According to DFT (r2SCAN), Mo7N24 (Im-3m, no. 229) has a volume of 17.8 Å³ per atom. According to r2SCAN+rVV10, Mg3CdTe4 (P-43m, no. 215) has a volume of 33.7 Å³ per atom.